Computed values

Compound  System  Method  Remark  Base-10 logarithm of the reaction probability per incident gas molecule at 300 °C, if not blocked by the layer
elementary step CH₃CH(CH₃)OH* ⟶ CH₃C(CH₃)OH* + H* on a Ru(0001) surface precovered with trimethylenemethane, C(CH2)3, at 2.9 nm⁻²  1.02 nm² cell, tmm: trimethylenemethane  harmonic transition-state theory on RPBE//rev-vdW-DF2  may be too fast, as any rise to the separated fragments isn't counted  -31.7